{"compound": "Ir4Ge5", "space_group": "P-4c2", "method": "r²SCAN", "ρ [g/cm^3]": 12.85, "energy relative to competing phases [meV per atom]": -49, "crystal binding energy relative to isolated atoms [eV/atom]": 5.68}
{"compound": "Ca24 Co5 Cr1 O36", "space_group": "P-3, trigonal", "method": "r²SCAN+U", "bulk modulus K [GPa]": 124}